Calculations on the complex formed by a Ga-site vacancy and B at the Ga position (VGa–BGa) in GaAs (charge -2, spin 1/2, about Cs symmetry, nucleus: As with 4 Ga at 2.45 to 2.48 Å, 3.97 Å from the atom with the most spin, mean of 2 alike) with DD-PBE0 on HSE06 geometries (remark: the isotropic part lacks core polarization) yield a Fermi contact hyperfine constant of ⁷⁵As of 18.7 MHz and an axial hyperfine interaction parameter b for ⁷⁵As (where A∥ = a + 2b) of 17.0 MHz.